DFT results

Formula & Symmetry & Case & Functional & Remark & Result \\
\hline
Cu2 Zn1 Zr1 & Fm-3m & neutral missing Cu atom (VCu), periodic cell with 32 atoms & r²SCAN & - & average DOS within approximately ±0.4 eV of the Fermi level 0.417 states/eV per atom \\
Pd1 Si1 Ti1 & Pnma & Pd-site In (InPd), 1 out of 16 & r²SCAN & - & computed gap between the highest occupied and lowest unoccupied levels 0.000 eV \\
Ge1 Mg1 Ta1(1 0 0) surface & P4/nmm & 11.9 Å thick & r²SCAN & - & average DOS within approximately ±0.2 eV of the Fermi level 0.528 states/eV per atom \\
ordered Si$_{0.5}$Sn$_{0.375}$Ge$_{0.125}$ & P-43m & Ge-site C (CGe), 1 out of 4 & PBEsol & - & average DOS within approximately ±0.4 eV of the Fermi level 0.084 states/eV per atom \\
Gd1 Rb1 Se2 & R-3m & - & HSE06 & - & computed band gap E$_{g}$ 2.49 eV \\
ordered Cd$_{0.5}$Zn$_{0.5}$S$_{0.75}$Se$_{0.25}$ & Amm2 & neutral antisite Se on the S sublattice (SeS) (site 1 of 2), 32-atom supercell, referenced to the pure elements & r2SCAN+rVV10 & - & defect formation enthalpy ΔH$_{f}$ 0.34 eV \\
BaScAuTe3 & Cmcm & (110) surface, 12.5 Å film & PBEsol & doubtful: the cells may differ in a second way, such as a distortion that only some of them made, so their differences needn't come from the stated change & specific surface energy 0.44 J m⁻² \\
nickel metasilicate & C2/c & - & optB88-vdW & doubtful & hole conductivity effective mass (directional harmonic mean) 2.276 m_e \\
Nb3Mo13 & Amm2 & neutral Mo vacancy (site 5 of 7), 32-atom cell, Mo-rich & r²SCAN & - & defect formation enthalpy ΔH$_{f}$ 3.41 eV \\
Mo3 Nb2 W2(0 0 1) surface & C2/m & 21.1 Å thick & SG4 & - & electron work function 3.72 eV \\
ordered Mg$_{0.2}$Cd$_{0.8}$S & I-4m2 & - & N12-SX & - & computed band gap E$_{g}$ 2.57 eV \\
CaMgIn & Pnma & - & AM05 & - & ΔE$_{f}$ -0.34 eV/atom \\
Ba3 F8 Ra1 & Pm-3m & - & HSE06 & - & mass density 5.358 g/cm^3; average nearest-neighbor distance ⟨d$_{NN}$⟩ 2.701 Å; lattice constant a 6.256 Å; Ra–neighbour distance averaged over the 8 closest atoms 2.745 Å; Ba–neighbour distance averaged over the 8 closest atoms 2.697 Å \\
Co1 Nb3 & Pm-3n & - & WC & - & computed band gap E$_{g}$ 0.00 eV \\
Mn3 Sb1 & - & film, in (111) orientation,, approx. thickness 9 Å, Ni instead of the outermost Mn & PBEsol & - & average nearest-neighbor distance ⟨d$_{NN}$⟩ 2.522 Å; distance between the outermost atomic planes 6.875 Å; first-neighbor distance from a substitutional site to the film's host atoms 2.486 Å \\
TiCoAl2 & R-3m & - & PBEsol & - & magnetic moment 0.18 μB/atom \\
As1 Rh1 Zr1 & F-43m & - & PBEsol+DMFT & - & largest persistent d-electron local moment in the paramagnet 0.009 μ_B; largest instantaneous d-shell magnetic moment 1.192 μ_B \\
Al3 Ru2 & I4/mmm & Ru-site As (AsRu), As doping level: 10% & HISS & - & average DOS within approximately ±0.4 eV of the Fermi level 0.236 states/eV per atom \\
Cl2 O2 Os1 & - & Cl-site F (FCl) in a sheet, 1 out of 8 & HSE06 & doubtful: this k-mesh is coarse for a metal & electron work function 7.62 eV \\
C14 TaCo2 & P63/mmc & Mo substituting for Ta, 1 in 12 & r²SCAN & - & substitution energy 0.26 eV \\
Cr5Ge3C & P63/mcm & Mn substituting for Cr (8-fold site), 1 in 20 & PBEsol & - & substitution energy -0.12 eV \\
ordered AgAl$_{0.5}$Ga$_{0.5}$S$_{0.5}$Te$_{1.5}$ & P1 & - & PBEsol & - & K$_{0}$ 53 GPa \\
Al3 V2 & C2/m & Al-site Ge (Ge$_\text{Al}$) (14-fold site), Ge doping level: 11.1% & PBEsol+DMFT & - & largest persistent d-electron local moment in the paramagnet 0.181 μ_B; largest instantaneous d-shell magnetic moment 1.896 μ_B \\
La8Te11S & C2 & - & r²SCAN & - & ΔE$_{f}$ -1.88 eV/atom \\